BeZnSTe in R3m, #160 was studied in r2SCAN, where its calculated density equals 4.545 g/cm³, its average nearest-neighbor distance equals 2.344 Å, its a equals 3.907 Å, its c lattice constant equals 19.41 Å and its Be-site bond length averaged over the 4 nearest neighbours equals 2.352 Å.
antiperovskite Sc3SnC was studied in PBEsol, where its Poisson's ratio (Voigt–Reuss–Hill average) equals 0.184, its longitudinal acoustic velocity (polycrystalline average) equals 6.798 km/s, its transverse wave speed cT in a polycrystalline solid equals 4.231 km/s and its θD from the mean sound velocity equals 529.4 K.